Computed values

* triclinic Au6ZnCu2 (P-1): hybrid DFT (HSE06) (remark: doubtful: the cell and its end members may not have kept one structure) energy of mixing ΔE_mix (reference states: Au2Cu and Au2Zn, both in space group C2/m) -10.47 meV atom⁻¹